Calculated properties

Si₄O₅N₂-covered Si(001), Si atom (bonded to 1 H at 1.62 Å, 2 O at 1.70 Å and 2 Si at 2.36 to 2.42 Å; bonded to the added H; 0.6 Å into the Si from the interface) at interstitial H (charge -1; 1.4 Å into the Si from the interface) in a stack | HSE06 ΔSCF (remark: atoms' shifts narrowly missed their lab check; one small model of the interface; the frozen core made Si's shifts 12% too large in test molecules) | core-level Si 2p binding-energy shift (relative to the same atom without the defect) -1.15 eV
quartz (SiO₂) (P3₂21, no. 154), sulfur–sulfur defect pair (S_O–S_O), charge +2, atom: Si with 3 O at 1.58 to 1.59 Å and 1 S at 2.32 Å, 2.3 Å from the defect | r²SCAN ΔSCF (remark: such values missed their lab check; the frozen core may make Si's shifts 10 to 20% too large) | core-level Si 2p binding-energy shift (relative to the perfect crystal) 1.99 eV | initial-state part of the Si 2p shift (relative to the perfect crystal) 2.48 eV | final-state (screening) part of the Si 2p shift (relative to the perfect crystal) -0.49 eV
HfO₂ on SiO₂/Si(001), Si atom (bonded to 1 H at 1.49 Å, 2 O at 1.62 to 1.63 Å and 1 Si at 2.37 Å; bonded to the added H; 0.1 Å into the Si from the Si/SiO2 interface at the channel's upper face) at interstitial H (charge 0; spin moment 1 μB; 0.2 Å into the Si from the Si/SiO2 interface at the channel's upper face) in a stack | HSE06 ΔSCF (remark: atoms' shifts narrowly missed their lab check; one small model of the interface; the mean of any spin-split line; the frozen core made Si's shifts 12% too large in test molecules) | core-level Si 2p binding-energy shift (relative to the same atom without the defect) 0.01 eV
SiO2 on Si(110), Si atom (bonded to 4 Si at 2.33 to 2.38 Å; 2.9 Å into the Si from the interface) in a stack | PBEsol ΔSCF on HSE06 geometries (remark: atoms' shifts narrowly missed their lab check; one small model of the interface; the frozen core made Si's shifts 12% too large in test molecules) | core-level Si 2p binding-energy shift (relative to the mean line inside the Si) -0.01 eV | initial-state part of the Si 2p shift (relative to the mean line inside the Si) -0.06 eV | final-state (screening) part of the Si 2p shift (relative to the mean line inside the Si) 0.05 eV
monoclinic HfO₂, magnesium–silicon defect pair (Mg_Hf–Si_Hf), charge -2, atom: Si with 4 O at 1.64 to 1.70 Å, part of the defect | r²SCAN ΔSCF (remark: such values missed their lab check; the frozen core may make Si's shifts 10 to 20% too large) | core-level Si 2p binding-energy shift (relative to Si on Hf's site at charge 0) -0.71 eV | initial-state part of the Si 2p shift (relative to Si on Hf's site at charge 0) -0.76 eV | final-state (screening) part of the Si 2p shift (relative to Si on Hf's site at charge 0) 0.05 eV
SiO₂-on-Si₃N₄ structure (model no. 2), Si atom (bonded to 3 N at 1.79 to 1.97 Å; 0.0 Å from the defect's centre; 2.5 Å into the amorphous Si3N4 from the interface) at a Si dangling bond (backed by three N) (charge -1; 2.5 Å into the amorphous Si3N4 from the interface) in a stack | r²SCAN ΔSCF on HSE06 geometries (remark: atoms' shifts narrowly missed their lab check; one small model of the interface; the frozen core made Si's shifts 12% too large in test molecules) | core-level Si 2p binding-energy shift (relative to the same atom without the defect) -2.26 eV
Si, gold–silicon defect pair (Au_Si–Siᵢ), charge -1, atom: Si with 1 Au at 2.29 Å and 3 Si at 2.32 Å, 2.3 Å from the defect | PBEsol ΔSCF on r²SCAN geometries (remark: such values missed their lab check; one k-point can split like atoms by about 0.3 eV; the frozen core may make Si's shifts 10 to 20% too large) | core-level Si 2p binding-energy shift (relative to the perfect crystal) -0.83 eV
Al₂O₃ on SiO₂/Si(001), Si atom (bonded to 3 Si at 2.37 to 2.38 Å; 0.0 Å from the defect's centre; 0.3 Å into the Si from the Si/SiO2 interface at the channel's lower face) at a Si dangling bond (backed by three Si) (charge -1; 0.3 Å into the Si from the Si/SiO2 interface at the channel's lower face) in a stack | r²SCAN ΔSCF on HSE06 geometries (remark: atoms' shifts narrowly missed their lab check; one small model of the interface; the frozen core made Si's shifts 12% too large in test molecules) | core-level Si 2p binding-energy shift (relative to the same atom without the defect) -1.45 eV